Calculated properties

gaseous MoF5(NCO)⁺, doublet, cation of: pentafluoro(isocyanato)molybdenum by ωB97X-D3(BJ) => largest F-Mo-N angle 180 degrees